DFT results

compound, system, theory, remark, O-projected weight of the valence band edge, Ti weight at the conduction band minimum (CBM)
TiO2 (anatase), "(001) film, -1% epitaxial strain, I41/amd structure", r2SCAN+rVV10, not checked against measurements, 0.98, 0.98
anatase polymorph of TiO2 with substitution of 1 Ti by Sr and 2 O by F in every 16 formula units, "energetically most favorable arrangement found, stress-free cell (P-4m2)", r2SCAN+rVV10, not checked against measurements, 0.93, 0.98